Calculated properties

orthorhombic Y4Ir3Ge (space group Pmm2, #25); r²SCAN; 4d-projected local density of states at the Fermi level per eV per yttrium atom 0.39; 5d-projected local density of states at the Fermi level per eV per iridium atom 0.35; 4s-projected local density of states at the Fermi level per eV per germanium atom 0.015; 4p-projected local density of states at the Fermi level per eV per germanium atom 0.74
Au2AgIn (space group I-4m2); r²SCAN; 5d-projected local density of states at the Fermi level per eV per gold atom 0.068; 4d-projected local density of states at the Fermi level per eV per silver atom 0.049; 5s-projected local density of states at the Fermi level per eV per indium atom 0.13; 5p-projected local density of states at the Fermi level per eV per indium atom 0.40